DFT results

Within HSEsol, a film with its surfaces parallel to the (0001) planes of germanium(IV) nitride (Ge₃N₄) (about 8 Å thick) is found to have an electron affinity χ of 4.88 eV.
Within r2SCAN meta-GGA, the (001) surface plane of monoclinic Y₂Ta₂C₃ (space group C2/m, no. 12) (16.3 Å film) is found to have a density of states within about 0.2 eV of the Fermi energy of 0.434 states/eV per atom.
Within DFT (PBEsol), the (112̄0) surface plane of hexagonal Ta₂CN (space group P6̄m2, no. 187) (6.0 Å film) is found to have a work function φ of 4.45 eV.
V_Te⁰ (site 1 of 6) in trigonal W₂MoTe₆ (space group P3m1, no. 156) (36-atom cell) was studied in HSE06 hybrid DFT, where its calculated largest gap near E_F equals 0.588 eV and its calculated ε(lowest unoccupied) − ε(highest occupied) equals 0.588 eV.
monoclinic ordered ScAs₀.₅Sb₀.₅ (space group C2/m, no. 12) was studied in DFT (PBEsol), where its density of states within about 0.4 eV of the Fermi energy equals 0.226 states/eV per atom.
The (101) surface plane of tetragonal Au₅Sn₄ (space group I4/m, no. 87) (11.3 Å film) was studied in BEEF-vdW, where its work function φ equals 4.58 eV.
Within PBEsol+D3(BJ), Cl_O (6-fold site) in trigonal BaSr₂MgSi₂O₈ (space group P3̄m1, no. 164) (1 in 24) is found to have a total spin moment per cell of 1 μ_B and a maximum local spin moment of 0.450 μ_B.
Cl substituting for O in Eu2OI2 (space group Ibam) (1 in 6) was studied in r2SCAN meta-GGA (remark: doubtful), where its total spin moment per cell equals 84.7 μ_B and its maximum local spin moment equals 6.611 μ_B.